First-principles data

Crystal	Case	Functional	Remark	Binding energy (positive if bound) relative to interstitial H 7.3 Å into the bixbyite In2O3 (Fermi level at the VBM of bixbyite In2O3) [eV]	Binding energy (positive if bound) relative to interstitial H 7.3 Å into the bixbyite In2O3 (Fermi level at mid-gap of bixbyite In2O3) [eV]
O vacancy–H complex near the amorphous Al₂O₃/bixbyite In₂O₃(001) interface	in the bixbyite In₂O₃ region, d = 7.3 Å from interface 1	DFT (r2SCAN)	one site in one model; the passivant doesn't stay bonded at the defect; its depth differs with its charge; not checked against measurements	-0.09	-0.09